Computed values

| Compound | Symmetry | System | Functional | Remark | Result |
|---|---|---|---|---|---|
| La4Si3O12 | R-3 | - | TPSS | doubtful: the result may have an error that comes from the set-up or the analysis | electron effective mass 1.39 electron masses |
| TaZr2MoB8 | Pmmm | - | PBEsol | - | density of states within about 0.4 eV of the Fermi level 0.282 states/eV per atom |
| monoclinic ordered Sc0.5In0.25Al0.25N | Cm, monoclinic | under an applied pressure of 2.5 GPa | PBE | - | hole mass (harmonic mean over directions) 0.505 m_e |
| tetragonal NbZr2HfO8 | P-4m2, tetragonal | - | PBEsol | - | volume 10.8 Å³ per atom |